Compound  Space group  System  Method  Vacuum work function [eV]
monoclinic Ti$_2$Sn$_3$S$_6$Se$_4$  C2/m, #12  nanosheet, 2 layers thick  TM  5.97
(110)-oriented tetragonal V$_5$WRu$_4$ surface  P4/mmm, #123  slab thickness = 8.5 Å  r2SCAN  4.77